Simulation summary

## Ti3CrTe6 [No. 148]
r²SCAN results
shear modulus: 28.6 GPa
Young's modulus: 70.4 GPa
Poisson ratio: 0.23
density: 6.09 g/cm³
hydrostatic bulk modulus: 43.5 GPa
universal anisotropy index: 0.21

## GaTaNi2 [No. 225]
r²SCAN results
shear modulus: 51.2 GPa
Young's modulus: 142 GPa
Poisson ratio: 0.39
density: 11.8 g/cm³
hydrostatic bulk modulus: 215 GPa
universal anisotropy index: 4.9

## ZrNBr [Pmmn]
r2SCAN+rVV10 results
shear modulus: 30.2 GPa
Young's modulus: 73.5 GPa
Poisson ratio: 0.22
density: 4.77 g/cm³
hydrostatic bulk modulus: 28.6 GPa
universal anisotropy index: 5.7

## AgTeOF3 [No. 86]
r²SCAN results
shear modulus: 12.7 GPa
Young's modulus: 34.4 GPa
Poisson ratio: 0.36
density: 5.77 g/cm³
hydrostatic bulk modulus: 39.6 GPa
universal anisotropy index: 0.28